Computed values

compound; symmetry; system; functional; remark; result
Ca3In2O6; #139; under an applied pressure of 3 GPa; r²SCAN+D4; -; computed direct band gap 2.610 eV
CrHf2NbN4; C2/m; -; BLYP; doubtful: it includes the strain energy of another functional's geometry; E_form -1.30 eV per atom
Nb3Mn5Co3Al; #156; -; vdW-DF-cx; -; average DOS within approximately ±0.4 eV of the Fermi level 1.212 states/eV per atom
In2Sc3GaN6; Pm; -; MACE-MPA-0+D3(BJ) (machine-learned potential); -; bulk elastic modulus 192 GPa
Cu7In; Fm-3m; -; PET-OMAD-S (machine-learned potential); -; "polycrystalline P-wave velocity 4.576 km/s; aggregate shear-wave velocity V_S 2.257 km/s; elastic Debye temperature θ_D 324.5 K"
Ag2S3; #166; -; r²SCAN+D3(BJ)-ATM+SOC; -; average DOS within approximately ±0.2 eV of the Fermi level 0.460 states/eV per atom
C10H8Br2Fe; #4; under an applied pressure of 3 GPa; r²SCAN+D3(BJ); -; computed bandgap energy 3.12 eV
RuRhCo2Al4; #139; -; HSE12s; -; bulk elastic modulus 214 GPa
Al2SnN; P63/mmc; on the lattice of Sc2SnN; PBEsol; -; average DOS within approximately ±0.2 eV of the Fermi level 0.488 states/eV per atom
V5MnCo4; #123; -; PBEsol; -; "second-order elastic constant C13 195.4 GPa; second-order elastic constant C33 307.1 GPa; second-order elastic constant C44 96.85 GPa; maximum spin magnetic moment on a single atom 1.218 μ_B; ν_H 0.344; polycrystalline P-wave velocity 6.615 km/s"
Ru5NiCu4; P3m1; -; PBEsol; -; "mass per unit volume 10.85 g/cc; avg. NN distance r_NN 2.562 Å; unit-cell parameter a 2.628 Å; c-axis lattice parameter 20.93 Å; average distance from the Ru site to its 12 nearest neighbors 2.614 Å"
Ag3Cd2PO6; #12; -; LDA; -; computed direct band gap 0.209 eV
TlAsP2Te6; #4; -; LDA; doubtful: it includes the strain energy of another functional's geometry; E_form 0.07 eV per atom
Mn2Ni2Au; #127; -; PBEsol; -; E_form 0.07 eV per atom
Gd2AgZn; #123; ε_biax = +2% in the (001) plane; r2SCAN; -; "average DOS within approximately ±0.2 eV of the Fermi level 0.744 states/eV per atom; average Fermi velocity 3.593 10⁵ m/s; spin polarization ratio near the Fermi energy 21.18 %; maximum spin magnetic moment on a single atom 6.952 μ_B; strain-induced change in total energy 4.587 meV per atom; average in-plane stress (tensile positive) 1.529 GPa"
sodalite-type Sr4Al6O12Te; -; -; PBEsol0; -; computed bandgap energy 4.41 eV